First-principles data

Crystal, Symmetry, Case, Method, Result, lab value
SnSi7, P-43m, (001) in-plane biaxial strain of +1%, PBE, density 2.920 g/cm³; mean distance to the nearest neighbour 2.424 Å; shortest distance from Sn to its first shell of neighbours 2.556 Å; longest distance from Sn to its first shell of neighbours 2.556 Å; strain normal to the (001) plane -0.771 %, -
Al5Sb3Bi2, R3m, -, PBE, density 4.856 g/cm³; mean distance to the nearest neighbour 2.719 Å; lattice constant a 4.461 Å; lattice constant c 54.66 Å; mean distance from the Al site to its 4 nearest neighbours 2.732 Å, -
rock-salt AgCl, -, -, PBE, density 5.404 g/cm³; mean distance to the nearest neighbour 2.803 Å; lattice constant a 5.606 Å; mean distance from the Cl site to its 6 nearest neighbours 2.803 Å, "density 5.5 g/cm³ (specific gravity), a = 5.55 Å (cubic)"
LaY3Al8, C2/m, -, PBE, density 4.120 g/cm³; mean distance to the nearest neighbour 2.936 Å; lattice constant a 11.20 Å; lattice constant b 11.25 Å; lattice constant c 9.698 Å; β of the conventional cell 125.0 °, -